DFT results

pre-reaction complex of the gas-phase protolysis ReF6 + (CH3)3CNH2 → Re((CH3)3CNH)F5 + HF, 2S+1 = 2 by PBE0-D3(BJ)//ωB97X-D3(BJ) (remark: not checked against measurements; strong spin-orbit coupling is left out) → enthalpy change from the free reactants at 298 K -69.4 kJ mol⁻¹
reactant complex of the gas-phase ligand exchange MoOF4 + Al(N(CH3)2)3 → MoO(N(CH3)2)F3 + Al(N(CH3)2)2F, in the singlet electronic state by r²SCAN-D4//ωB97X-D3(BJ) (remark: not checked against measurements) → enthalpy change from the free reactants at 298 K -114.4 kJ mol⁻¹
reactant complex of the gas-phase ligand exchange Sb(N(CH3)2)3 + SiH2Cl2 → Sb(N(CH3)2)2Cl + SiH2ClN(CH3)2, in the singlet electronic state by PBE0-D3(BJ)//ωB97X-D3(BJ) (remark: not checked against measurements) → enthalpy change from the free reactants at 298 K -34.5 kJ mol⁻¹
reactant-side complex (gas-phase ligand exchange, WBr5 + TiCl4 → WBr4Cl + TiBrCl3), 2S+1 = 2 by r²SCAN-D4//ωB97X-D3(BJ) (remark: not checked against measurements; strong spin-orbit coupling is left out) → enthalpy change from the free reactants at 298 K -10.4 kJ mol⁻¹
intermediate of the gas-phase ligand exchange MoCp2Cl2 + AlH3 → MoHCpCl2 + AlH2Cp, S = 0, new bonds formed and old bonds not yet broken by ωB97M-V//ωB97X-D3(BJ) (remark: not checked against measurements) → enthalpy change from the free reactants at 298 K 6.5 kJ mol⁻¹
pre-reactive complex for the protonolysis reaction Ru(NH2)F4 + NH3 → Ru(NH2)2F3 + HF in the gas phase, 2S+1 = 2 by PW6B95-D3(BJ)//ωB97X-D3(BJ) (remark: not checked against measurements) → enthalpy change from the free reactants at 298 K -118.7 kJ mol⁻¹
pre-reactive complex for the protonolysis reaction Rh(NH2)2Cl + NH3 → Rh(NH2)3 + HCl in the gas phase, in the singlet electronic state by ωB97M-V//ωB97X-D3(BJ) (remark: not checked against measurements) → enthalpy change from the free reactants at 298 K -70.9 kJ mol⁻¹
pre-reactive complex for the protonolysis reaction RhCl3 + PH3 → Rh(PH2)Cl2 + HCl in the gas phase, in the singlet electronic state by PBE0-D3(BJ)//ωB97X-D3(BJ) (remark: not checked against measurements; a ground state's spin is unsure) → enthalpy change from the free reactants at 298 K -191.7 kJ mol⁻¹
reactant-side complex (gas-phase ligand exchange, Sc(C2H5)2Cl + Zn(C2H5)2 → Sc(C2H5)3 + Zn(C2H5)Cl), in the singlet electronic state by PBE0-D3(BJ)//ωB97X-D3(BJ) (remark: not checked against measurements) → enthalpy change from the free reactants at 298 K -106.1 kJ mol⁻¹
post-reaction complex for the gas-phase ligand metathesis W(CH3)6 + BH3 → WH(CH3)5 + BH2CH3, in the singlet electronic state by ωB97M-V//ωB97X-D3(BJ) (remark: not checked against measurements) → enthalpy change from the free reactants at 298 K -148.5 kJ mol⁻¹
pre-reaction complex of the gas-phase protolysis AlH(CH3)2 + CH3CH(CH3)OH → Al(CH3CH(CH3)O)(CH3)2 + H2, in the singlet electronic state by ωB97M-V//ωB97X-D3(BJ) (remark: not checked against measurements) → enthalpy change from the free reactants at 298 K -89.7 kJ mol⁻¹
intermediate of the gas-phase oxidative addition MoHCp(CO)2 + CH4 → MoH2(CH3)Cp(CO)2, S = 0, old bonds retained and new bonds formed, not on the reaction path by r²SCAN-D4//ωB97X-D3(BJ) (remark: not checked against measurements) → enthalpy change from the free reactants at 298 K -43.6 kJ mol⁻¹
reactant complex of the gas-phase reaction Mo(MeCp)(CO)(NO) + SiH(OSiH3)3 → MoH(Si(OSiH3)3)(MeCp)(CO)(NO), singlet; second reactant: a molecular model of a hydride; surface modeled: silica by ωB97M-V//ωB97X-D3(BJ) (remark: not checked against measurements) → enthalpy change from the free reactants at 298 K -162.4 kJ mol⁻¹
intermediate of the gas-phase ligand exchange Ir(acac)(cod) + AlI3 → Ir(cod)I + Al(acac)I2, singlet, with both the old and the new bonds; acac: acetylacetonate, cod: 1,5-cyclooctadiene by PBE0-D3(BJ)//ωB97X-D3(BJ) (remark: not checked against measurements) → enthalpy change from the free reactants at 298 K -139.2 kJ mol⁻¹
the product complex of the gas-phase ligand exchange InHF2 + AlH3 → InH2F + AlH2F, singlet by PW6B95-D3(BJ)//ωB97X-D3(BJ) (remark: not checked against measurements) → enthalpy change from the free reactants at 298 K -339.7 kJ mol⁻¹
pre-reactive complex for the protonolysis reaction Hf(CH3O)(OH)3 + H2O → Hf(OH)4 + CH3OH in the gas phase, in the singlet electronic state by PBE0-D3(BJ)//ωB97X-D3(BJ) (remark: not checked against measurements) → enthalpy change from the free reactants at 298 K -47.0 kJ mol⁻¹
the product complex of the gas-phase ligand exchange Co(acac)2 + Si2H6 → CoH(acac) + CH3C(O)CHC(CH3)OSiH2SiH3, quartet; acac: acetylacetonate by ωB97M-V//ωB97X-D3(BJ) (remark: not checked against measurements) → enthalpy change from the free reactants at 298 K 67.7 kJ mol⁻¹
reactant-side complex (gas-phase ligand exchange, Al(CH3)2Cl + SiCl(CH3)3 → Al(CH3)Cl2 + Si(CH3)4), in the singlet electronic state by ωB97M-V//ωB97X-D3(BJ) (remark: not checked against measurements) → enthalpy change from the free reactants at 298 K -47.9 kJ mol⁻¹
reactant complex of the gas-phase abstraction WH2Cp2 + CF3 → WHCp2 + CHF3, 2S+1 = 2 by ωB97M-V//ωB97X-D3(BJ) (remark: not checked against measurements; strong spin-orbit coupling is left out) → enthalpy change from the free reactants at 298 K -45.4 kJ mol⁻¹
product complex of the gas-phase ligand exchange Zn(C2H5)2 + Al(N(CH3)2)3 → Zn(N(CH3)2)(C2H5) + Al(N(CH3)2)2(C2H5), in the singlet electronic state by PBE0-D3(BJ)//ωB97X-D3(BJ) (remark: not checked against measurements) → enthalpy change from the free reactants at 298 K -143.5 kJ mol⁻¹
product-side complex of the gas-phase protolysis WF6 + CH3C(O)OH = W(CH3C(O)O)F5 + HF, in the singlet electronic state by ωB97M-V//ωB97X-D3(BJ) (remark: not checked against measurements) → enthalpy change from the free reactants at 298 K 17.2 kJ mol⁻¹
post-reaction complex for the gas-phase ligand metathesis InF3 + SiH2Cl2 → InHF2 + SiHCl2F, in the singlet electronic state by PBE0-D3(BJ)//ωB97X-D3(BJ) (remark: not checked against measurements) → enthalpy change from the free reactants at 298 K -162.5 kJ mol⁻¹
pre-reactive complex for the protonolysis reaction Hf(OH)3Cl + H2O → Hf(OH)4 + HCl in the gas phase, in the singlet electronic state by r²SCAN-D4//ωB97X-D3(BJ) (remark: not checked against measurements) → enthalpy change from the free reactants at 298 K -59.6 kJ mol⁻¹
reactant complex of the gas-phase reaction CoCp2 + Si(OCH3)(OSiH3)3 → Co(CH3O)Cp + Si(OSiH3)3(cyclo[CHCHCHCHCH]), doublet; second reactant: a molecular model of a methoxy group; surface modeled: silica by r²SCAN-D4//ωB97X-D3(BJ) (remark: not checked against measurements) → enthalpy change from the free reactants at 298 K -18.9 kJ mol⁻¹